Simulation summary

- rhombohedral LaNiO3, Ni-site Si, substitution level 1/8: DFT (PBEsol) (remark: doubtful) spin polarization near the Fermi level -1.50 %
- Sc4RuZnGa2 in R-3m: DFT (PBEsol) lowest optical-branch frequency at the BZ center (negative for an imaginary mode) 96.85 cm-1